TiTaCSe2 (space group P3m1) by r2SCAN+D3(BJ) → cell volume per atom 17 A^3/atom
Mg2SnO4 (magnesium tin oxide) (space group Pbam), in the unit cell of Cd2SnO4 by DD-r2SCANH → calculated energy band gap 5.0 eV